First-principles data

Calculations on a full inhibitor layer of diethyl sulfide (bound by Et2S → C4H9S* + ½ H2) on bare (111) face of copper (inhibitor coverage 2.7 nm⁻² (molecules), 1.48 nm² cell) with r²SCAN+rVV10 (remark: this method missed its lab check on layers' densities and losses; the full layer is unfavourable at 200 °C and 100 Pa) yield a mean reaction energy per molecule of -0.26 eV and a reaction energy of putting back the most weakly held molecule of -0.17 eV.
Calculations on a full inhibitor layer of methanethiol (bound by MeSH → CH3S* + ½ H2) on bare (110) face of molybdenum (inhibitor coverage 7.8 nm⁻² (molecules), 1.54 nm² cell) with RPBE//r²SCAN+rVV10 (remark: r2SCAN+rVV10 missed its lab check on layers' densities and losses; its electronic state is in doubt) yield a mean reaction energy per molecule of -1.14 eV and a reaction energy of putting back the most weakly held molecule of 0.03 eV.